DFT results

formula & space group & system & theory & magnetic moment of Fe (in the lowest state) [μB] \\
\hline
trigonal Al3 Ni2 & P3̄m1 & vacancy-mediated migration of Fe, substituting for Ni, as a complex with a vacant Ni site & PBEsol on r²SCAN geometries & 0 \\
trigonal tantalum hemicarbide & P3̄m1 & diffusion of interstitial Fe & PBEsol on r²SCAN geometries & 0.76 \\